Simulation summary

1. Fe2SbI8 in Cm: r²SCAN+U+rVV10 closest Fe–I contact distance 2.51 Å, closest Sb–I contact distance 2.93 Å
2. LaAg$_4$Al$_2$ in I4/mmm, tetragonal: r²SCAN σ$_{abs}$/V for a small spherical nanoparticle in water at λ = 400–700 nm 15 μm²/μm³, σ$_{abs}$/V for a small spherical nanoparticle in water at λ = 700–1350 nm 5.9 μm²/μm³
3. ordered Ta$_{0.5}$Nb$_{0.5}$Ir in P4/mmm, tetragonal: r²SCAN Ta 5d contribution to N(E$_F$) in states per eV per Ta atom 0.79, Nb 4d contribution to N(E$_F$) in states per eV per Nb atom 0.93, Ir 5d contribution to N(E$_F$) in states per eV per Ir atom 0.38
4. Tm2CuB4O10 in P21/c: r²SCAN+U average Bader volume of Tm 11.8 Å³, average Bader volume of Cu 8.8 Å³, average Bader volume of B 1.2 Å³, average Bader volume of O 11.3 Å³
5. CaPu$_2$F$_{11}$ in Ibam, orthorhombic: r²SCAN+U average Bader volume of Ca 11.7 Å³, average Bader volume of Pu 15.1 Å³, average Bader volume of F 15.6 Å³
6. Nb$_{12}$ZnGa$_3$ in Pmmm, orthorhombic: r²SCAN NN Nb–Nb separation 2.55 Å, closest Nb–Ga contact distance 2.87 Å, closest Nb–Zn contact distance 2.88 Å
7. PaHI$_6$ in C2/m, monoclinic: r²SCAN+rVV10 electron DOS mass m$_{de}$ 23 m_0, electron effective density of states (Nc) at 300 K 2.8e+21 cm^-3, energy separation between the two lowest conduction bands 0.05 eV, valence-band hole effective mass 1.2 m_0, valence-band density-of-states effective mass 1.8 m_0, effective DOS N$_v$ (T = 300 K) 6e+19 cm^-3
8. Mg$_3$Ag$_2$Zn$_2$P$_4$ in P$\bar{3}$m1, trigonal: r²SCAN Ag 4d contribution to N(E$_F$) in states per eV per Ag atom 0.025, Zn 3d contribution to N(E$_F$) in states per eV per Zn atom 0.002, P 3p contribution to N(E$_F$) in states per eV per P atom 0.057
9. NbFe6Al5 in Immm: r²SCAN density of states at the Fermi level 0.52 per eV per atom
10. K$_2$AgYBr$_6$ in P2$_1$/c, monoclinic: r²SCAN+rVV10 formation energy relative to the convex hull 17 meV per atom, cohesive energy per atom 3.58 eV atom⁻¹, calculated density 4.02 g cm⁻³
11. SiNCl in Pca2$_1$, orthorhombic: r²SCAN+rVV10 dE_g/dP -67.5 meV/GPa, calculated V(dE_g/dV) 1.84 eV, incompressibility K 27.2 GPa
12. PaZrSe4 in C2/m: r²SCAN+rVV10 modulus of the Pa atomic spin moment with SO coupling 0.59 Bohr magnetons, net spin moment μ$_S$ from a spin-orbit calculation 0.81 μB per formula unit
13. Cs3PrSm2Se6 in C2/m: r²SCAN+rVV10 electron DOS mass m$_{de}$ 1.2 m_0, electron effective density of states (Nc) at 300 K 3.3e+19 cm^-3, energy separation between the two lowest conduction bands 0.47 eV, valence-band hole effective mass 0.82 m_0, valence-band density-of-states effective mass 1.5 m_0, effective DOS N$_v$ (T = 300 K) 4.7e+19 cm^-3
14. Rh$_2$ZnAl in P4/mmm, tetragonal: r²SCAN average QTAIM charge of Rh -1.28 e, average QTAIM charge of Zn 0.45 e, average QTAIM charge of Al 2.10 e
15. KCmMo$_2$O$_8$ in I$\bar{4}$, tetragonal: r²SCAN shifted to the HSE06 gap refractive index at 589 nm (E ⊥ c) 2.13, c-axis refractive index at 589 nm 2.07
16. CaSiP$_2$ in C2/c, monoclinic: r²SCAN m* of holes at 2° from the normal to (100) 1.8 m_0, b-axis hole effective mass 1.9 m_0, effective mass of holes at 2° to the c-axis 4.4 m_0
17. CaRhIrSi$_2$ in I$\bar{4}$m2, tetragonal: r²SCAN ε$_2$ at 0.5 eV excluding the intraband (Drude) term 10, ε$_2$ at 0.75 eV excluding the intraband (Drude) term 17, ε$_2$ at 1 eV excluding the intraband (Drude) term 32, ε$_2$ at 1.25 eV excluding the intraband (Drude) term 19, ε$_2$ at 1.5 eV excluding the intraband (Drude) term 17, ε$_2$ at 2 eV excluding the intraband (Drude) term 16
18. Zr$_3$V$_4$Fe$_2$ in P$\bar{1}$, triclinic: r²SCAN shear elastic modulus 46.7 GPa, Young's modulus of elasticity 124 GPa, Poisson ratio (ν) 0.33, calculated density 6.79 g cm⁻³, incompressibility K 120 GPa, elastic anisotropy (universal index) 0.43
19. KCa(NH$_2$)$_3$ in P2$_1$/c, monoclinic: r²SCAN formation energy relative to the convex hull 0.0 meV per atom, cohesive energy per atom 3.44 eV atom⁻¹, calculated density 1.75 g cm⁻³; vs experiment: density = 1.7 g/cm³ (single crystal, measured density)
20. C$_{24}$H$_{18}$CuN$_2$O$_8$ in P$\bar{1}$, triclinic: r²SCAN+rVV10 shifted to the HSE06 gap long-wavelength index of refraction 1.78, high-frequency dielectric constant ε$_∞$ 3.16, real part of the complex refractive index at 589 nm 1.85, optical birefringence (λ → ∞) 0.394, refractive-index anisotropy at 589 nm 0.463, direct absorption edge (α = 1 μm⁻¹) 2.52 eV
21. Rb$_2$Na$_2$IrO$_4$ in P2$_1$/c, monoclinic: HSE calculated minimum vertical gap between the valence and conduction bands 2.53 eV
22. C$_{11}$H$_{11}$N$_9$O$_3$ in P$\bar{1}$, triclinic: r²SCAN+rVV10 n(C 2p) per atom summed over filled states 2.4, DOS-weighted average of E − E$_{VBM}$ over occupied C 2p states -5.64 eV, n(H 1s) per atom summed over filled states 0.6, DOS-weighted average of E − E$_{VBM}$ over occupied H 1s states -6.34 eV, n(O 2p) per atom summed over filled states 4.7, DOS-weighted average of E − E$_{VBM}$ over occupied O 2p states -2.89 eV
23. GdOF in P4/nmm, tetragonal: r²SCAN electron mass m* in the basal (ab) plane 6.1 m_0, m$_e$* along c 4.8 m_0
24. FeGe2RuSr in I-4m2: r²SCAN Fe atomic magnetic moment μ(Fe) 2.61 Bohr magnetons, Ru atomic magnetic moment μ(Ru) 0.03 Bohr magnetons, Ge atomic magnetic moment μ(Ge) -0.05 Bohr magnetons